Calculated properties

[PBEsol] Sc₃SiS₂(103) [Immm]: surface energy = 0.78 J/m²
[r2SCAN] Tl5As [C2/m], (201) surface: surface energy = 0.24 J/m²
[r²SCAN+rVV10] Bi₄Te(011̄3) [P3̄m1]: surface energy = 0.48 J/m²
[r2SCAN] BaRh2Si9 [C2/c], (021) surface: surface energy = 1.20 J/m²
[r2SCAN] Ca3RhC4 [C2/m], (001) surface: surface energy = 0.79 J/m²
[r2SCAN] La₄Te₃(201) [Cmmm]: surface energy = 0.43 J/m²
[r2SCAN] K₂SrP₄O₁₂(101) [I4̄] (remark: may be polar): surface energy = 0.49 J/m²
[r2SCAN] VMo4Si3 [I4/mcm], (210) surface: surface energy = 2.62 J/m²
[r2SCAN] Nb₅Ga₃(301) [I4/mcm]: surface energy = 2.36 J/m²
[r2SCAN] B1 VC(100): surface energy = 1.34 J/m² [expt.: VC (Fm-3m): mean surface energy 1.35 J/m²]
[r2SCAN] C14 NbMn₂(112̄2): surface energy = 2.28 J/m²
[r2SCAN] Ca11Al14O32 [C2], (100) surface (remark: may be polar): surface energy = 1.36 J/m²
[r²SCAN+rVV10] Zn2GeTe4 [I-42m], (102) surface: surface energy = 0.47 J/m²
[r²SCAN+rVV10] K₂Cu₂ThS₄(201̄) [C2/m]: surface energy = 0.47 J/m²
[r²SCAN+D4] Sb8S3 [R-3m], (0001) surface: surface energy = 0.19 J/m²
[r²SCAN+rVV10] Mg₄TeS₃(112̄0) [R3m]: surface energy = 0.57 J/m²
[r²SCAN+rVV10] BaAu₂SnS₄(001) [C222₁]: surface energy = 0.51 J/m²
[r²SCAN+rVV10] Bi3Cu2Sb3O14 [R-3m], (21-31) surface: surface energy = 1.13 J/m²
[r2SCAN] defect chalcopyrite HgGa₂Te₄(102): surface energy = 0.34 J/m²
[r²SCAN+rVV10] Ag₂TeS₃(111) [Cc]: surface energy = 0.46 J/m²
[r2SCAN] HfZr₃N₂(131) [Amm2]: surface energy = 2.26 J/m²
[r2SCAN] Ti₂PtGa(312) [I4/mmm]: surface energy = 1.85 J/m²
[r²SCAN+rVV10] PbLa₂Te₄(100) [I4̄2d] (remark: may be polar): surface energy = 0.63 J/m²
[r2SCAN] WOI₂Br(320) [P4₂/mnm]: surface energy = 0.04 J/m²
[r2SCAN] Ba2MgSi2O7 [P-421m], (101) surface: surface energy = 0.94 J/m²
[r²SCAN+rVV10] Y₃NiGe₂(102) [Pnma]: surface energy = 1.46 J/m²
[r2SCAN] Ba₃As₂P(101̄2) [P6̄2m] (remark: may be polar): surface energy = 0.62 J/m²
[r2SCAN] ZrAgZn(001) [I4mm]: surface energy = 1.15 J/m²
[r²SCAN+rVV10] TlSe-type InGaSe₂(100) (remark: perhaps lowered by a distortion): surface energy = 0.32 J/m²
[r2SCAN] cubic pyrochlore Ca₂Ta₂O₇(111) (remark: may be polar): surface energy = 2.23 J/m²
[r2SCAN] Ca₂Y₂Al₄O₁₁(101̄) [Cm]: surface energy = 1.41 J/m²
[r2SCAN] MgZn₂BeO₄(100) [Pmn2₁]: surface energy = 1.28 J/m²